First-principles data

PBEsol gives Sc6BiSbPS3 (C2, no. 5) a formation enthalpy of -1.50 eV per atom. r2SCAN predicts that CaBi2ZrO6 (R3, no. 146) has a calculated energy gap of 3.61 eV. MACE-MPA-0 (machine-learned potential) predicts that AgSb3O6 (P2/m, no. 10) (using the AgBi3O6 cell parameters) has a lowest zone-centre optic mode frequency (negative when imaginary) of -161.2 1/cm. PBEsol+SOC predicts that MoPd3 (I4/mmm, no. 139) has a calculated energy gap of 0.00 eV. r2SCAN gives Ba2HgIn (Fm-3m, no. 225) a formation enthalpy of -0.56 eV per atom. HSE06 predicts that Th2NSbO (P3m1, no. 156) (using the Th2NAsO cell parameters) has a calculated energy gap of 0.60 eV. r2SCAN gives MgTi4SnC2 (P-6m2) a V/N of 15.2 Å^3/atom. rVV10 gives Y2AlInI8 (P-1, no. 2) a V/N of 41.6 Å^3/atom. HSE06 predicts that CaLaPt4 (Immm) has a calculated energy gap of 0.00 eV. HISS+SOC gives SrLaF5 (C2/c, no. 15) a calculated energy gap of 10.16 eV. r2SCAN+D4 gives Cd5HgTe6 (P3m1, no. 156) an electron band mass of 0.07 m_0. r2SCAN predicts that PtO2F (C2221, no. 20) has a formation enthalpy of -0.39 eV per atom. sX-LDA predicts that Hf2MoPt (Fm-3m) has an electronic DOS in a window of about ±0.2 eV centered on the Fermi energy of 0.316 states/eV per atom and a mean Fermi speed of 5.452 10⁵ m/s. PBEsol predicts that ScZn2Si (P4/mmm) has a lowest zone-centre optic mode frequency (negative when imaginary) of 125.0 1/cm, an ab-plane electron-phonon resistivity at 300 K of 8.239 μΩ cm, an e-ph resistivity at 300 K (I ∥ c) of 12.61 μΩ cm, an electron-phonon coupling constant λ of 0.256 and an electron mean free path λ (300 K) of 14.78 nm. HSE06 predicts that In4Pd4BiSb3 (P-43m, no. 215) has a formation enthalpy of -0.47 eV per atom. r2SCAN+D3(BJ)-ATM gives MgAgCl3 (R-3, no. 148) (under biaxial strain of +4.5% in the (0001) plane) a strain energy per atom of 16.98 meV atom⁻¹ and an average in-plane stress (tensile positive) of 2.468 GPa. r2SCAN gives Hf3Zn2Ga (P-3m1, no. 164) an electronic DOS in a window of about ±0.2 eV centered on the Fermi energy of 0.588 states/eV per atom, a ħω_p (directional average) of 3.795 eV, an intraband plasma energy for polarisation parallel to the basal plane of 3.763 eV, an intraband plasma energy for polarisation parallel to the c axis of 3.858 eV, a bulk resistivity × MFP, directional mean of 15.45 10⁻¹⁶ Ω m² and an ab-plane ρ × λ of 15.62 10⁻¹⁶ Ω m². HSE06 predicts that WMoSn (I4/mmm, no. 139) (at 3 GPa) has an electronic DOS in a window of about ±0.2 eV centered on the Fermi energy of 0.218 states/eV per atom. WC gives Ni3B (R-3c) an electronic DOS in a window of about ±0.2 eV centered on the Fermi energy of 0.439 states/eV per atom. PBEsol gives LaHfAs2 (R-3m, no. 166) (remark: without LO-TO splitting) a highest Γ-point phonon frequency of 206 1/cm. r2SCAN gives Li2LaYTe4 (P2/m, no. 10) a V/N of 30.6 Å^3/atom. HSE06 predicts that FeZn3Te4 (P-42m, no. 111) has a magnetic moment of 0.00 Bohr magnetons per atom. r2SCAN predicts that LaZrCo2Ge2 (P-3m1, no. 164) has an electronic DOS in a window of about ±0.2 eV centered on the Fermi energy of 0.588 states/eV per atom. WC gives MgY3N (Pm-3m) (+3% biaxial strain in the (001) plane) (remark: doubtful: the average over energy may be far from the value at the Fermi level itself, and can even change the other way) an electronic DOS in a window of about ±0.2 eV centered on the Fermi energy of 0.961 states/eV per atom.